r2SCAN+D3(BJ)-ATM gives a substitutional Au impurity at the In site (Au_In) in wurtzite InAs (P63mc) (substitution level 1/18) (remark: doubtful) a substitution energy E_sub of 2.03 eV.

hybrid DFT (HSE06) gives a substitutional Ag impurity at the Ti site (Ag_Ti) (3-fold site) in epsilon-TiO (substitution level 1/18) a substitution energy E_sub of 5.65 eV.

HSE06+D3(BJ) predicts that a substitutional Cl impurity at the Se site (Cl_Se) (site 4 of 4) in HfZr2TaSe8 (C2/m) (substitution level 1/16) (remark: doubtful: it includes the strain energy of another functional's geometry) has a substitution energy E_sub of -0.46 eV.

DFT (r2SCAN) predicts that a substitutional Al impurity at the Hg site (Al_Hg) in Hg2As3Br (C2/c) (substitution level 1/12) has a substitution energy E_sub of -0.28 eV.

DFT (PBEsol) predicts that Ba substituting for La (next to 10 Ge and 2 Pt) in La2PtGe3 (Pmm2) (1 in 8) has a substitution energy E_sub of 1.01 eV.

PET-OMat-S (machine-learned potential) gives W substituting for Zr (site 3 of 3) in HfZr5P6 (C2/m) (1 in 15) a substitution energy E_sub of 3.47 eV.

PET-OMat-S (machine-learned potential) gives a substitutional W impurity at the Sc site (W_Sc) (next to 2 As, 3 Sb and 1 Te) in Sc4Sb2AsTe (P2/m) (substitution level 1/16) a substitution energy E_sub of 4.39 eV.

DFT (r2SCAN) predicts that a substitutional Ga impurity at the Sn site (Ga_Sn) (site 1 of 4) in SnGe (R3m) (substitution level 1/16) has a substitution energy E_sub of -0.02 eV.

MACE-MPA-0 (machine-learned potential) predicts that a substitutional C impurity at the Si site (C_Si) in wurtzite-stannite MgCu2SiSe4 (substitution level 1/4) has a substitution energy E_sub of 3.91 eV.

MACE-MPA-0 (machine-learned potential) predicts that a substitutional Mg impurity at the Fe site (Mg_Fe) in Heusler FeCo2Ge (substitution level 1/8) has a substitution energy E_sub of -0.21 eV.

DFT (PBEsol) gives a substitutional Co impurity at the Ni site (Co_Ni) in Mg5Ni (P-62m) (substitution level 1/6) a substitution energy E_sub of 0.80 eV.

SCAN gives a substitutional Sn impurity at the Al site (Sn_Al) in Sc2GaAlN4 (P2/m) (substitution level 1/4) (remark: doubtful: it includes the strain energy of another functional's geometry) a substitution energy E_sub of 4.71 eV.

DFT (PBEsol) predicts that a substitutional Ni impurity at the Ag site (Ni_Ag) in Ag2Zn7 (P-31m) (substitution level 1/6) has a substitution energy E_sub of -0.34 eV.

DFT (PBEsol) predicts that a substitutional O impurity at the S site (O_S) (site 1 of 2) in Zr4S2Se5Te (P3m1) (substitution level 1/6) (remark: doubtful: it includes the strain energy of another functional's geometry) has a substitution energy E_sub of -2.26 eV.

PET-OMat-S (machine-learned potential) predicts that a substitutional B impurity at the Al site (B_Al) (site 2 of 3) in InAlN2 (Cm) (substitution level 1/8) has a substitution energy E_sub of 1.59 eV.

SG4 predicts that a substitutional Se impurity at the Sb site (Se_Sb) (next to 1 Ga and 3 In) in In2Ga6As5Sb3 (P3m1) (substitution level 1/9) (remark: doubtful: it includes the strain energy of another functional's geometry) has a substitution energy E_sub of -0.84 eV.